DFT results

P in place of one Ni atom 4.0 Å below the ferromagnetic Ni(111) surface
functional: BEEF-vdW on rescaled rev-vdW-DF2 geometries
remark: the same calculation in rev-vdW-DF2 missed its lab check on pure metals
P-for-Ni substitutional energy with μ(P) = E(PH3, gas) − (3/2)E(H2, gas) and μ(Ni) = E(FM bulk Ni) per atom: -1.01 eV